First-principles data

Crystal; Space group; System; Method; Remark; Result
LaYBi; P4/nmm, tetragonal; (100) face, 9.2 Å film; DFT (LDA); doubtful: it includes the strain energy of another functional's geometry; surface energy σ 1.10 J/m^2
V2CuNi; C2/m, monoclinic; -; N12; -; DOS near E_F (about ±0.4 eV) 1.119 states/eV per atom
PdTi2Ge2; P4/mbm; -; DFT-r2SCAN; -; enthalpy of formation -0.64 eV per atom
Pd2Au2Ag3; C2/m, monoclinic; (110) face, 11.0 Å film; r²SCAN+SOC; -; electron work function 4.77 eV
FeRh2Al3; P4/mmm; (110) surface, 6.2 Å film; PET-OMat-S (machine-learned potential); -; surface energy σ 1.89 J/m^2
AgCu9; C2/m, monoclinic; (010) face, 3.6 Å film; DFT-PBEsol; -; DOS near E_F (about ±0.2 eV) 0.423 states/eV per atom
Ti5CrN6; C2/m, monoclinic; -; DFT-r2SCAN; "not the ground state; doubtful"; volume per atom 9.4 Å³/atom
Fe9Pt2Ni; P4/mmm; neutral Fe-on-Pt antisite, 48-atom cell, from the pure elements; TM; doubtful: it includes the strain energy of another functional's geometry; E_form 0.88 eV
Hf3Se2; -; ultrathin sheet; N12; -; theoretical highest occupied to lowest unoccupied eigenvalue gap 0.000 eV
IrRu3O8; Immm, orthorhombic; -; MACE-MPA-0 (machine-learned potential); -; "shear modulus (VRH average) 78.57 GPa; VRH Young's modulus 212.6 GPa; frequency of the highest optical mode at Γ in the computed cell 604.3 1/cm; energy relative to the composition-weighted average of RuO2 and IrO2 in their P42/mnm forms -4.811 meV atom⁻¹; ν_VRH 0.353; isotropic aggregate V_P 6.636 km s⁻¹"
CsHPtF6; C2; Sb substituting for Pt, 1 in 4; TASK; -; "net magnetic moment of the simulation cell (spin only) 1 μ_B; max. atomic spin moment m_s 0.358 μ_B"
CaNiAsN; P4/nmm, tetragonal; -; DFT-PBEsol; -; lowest zone-center optical phonon frequency (negative if imaginary) 129.8 1/cm